Q: What does r²SCAN-D4//ωB97X-D3(BJ) give for the gas-phase protolysis BCl2I + HI → BClI2 + HCl?
A: The H(products) − H(reactants) at 298 K is 27.0 kJ mol⁻¹.

Q: What does PW6B95-D3(BJ)//ωB97X-D3(BJ) give for the gas-phase protolysis TaH(NH2)2Cp2 + NH3 → Ta(NH2)3Cp2 + H2 (remark: the same calculation in ωB97M-V missed its lab check on transition metals' reaction enthalpies)?
A: The H(products) − H(reactants) at 298 K is 1.7 kJ mol⁻¹.

Task: estimate the ωB97M-V//ωB97X-D3(BJ) result for the gas-phase reaction Mo(MeCp)(CO)(NO) + Si(NH2)(OSiH3)3 → MoH(NHSi(OSiH3)3)(MeCp)(CO)(NO) (second reactant: a molecular model of an amino group on oxide; surface modeled: silicon oxynitride) (remark: not checked against measurements; the path may end in a higher isomer of the product).
Answer: H(products) − H(reactants) at 298 K -92.9 kJ mol⁻¹, ΔrG(100 °C, 1 bar) -8.9 kJ mol⁻¹, ΔrG(200 °C, 1 bar) 14.2 kJ mol⁻¹, ΔrG(300 °C, 1 bar) 37.1 kJ mol⁻¹ and ΔrG(400 °C, 1 bar) 60.0 kJ mol⁻¹

Q: What does CCSD(T)//ωB97X-D3(BJ) give for the bimolecular gas-phase exchange SiHCl(CH2CH3)2 + Zn(C2H5)2 → SiH(CH2CH3)3 + Zn(C2H5)Cl (remark: not checked against measurements)?
A: The H(products) − H(reactants) at 298 K is -57.0 kJ mol⁻¹.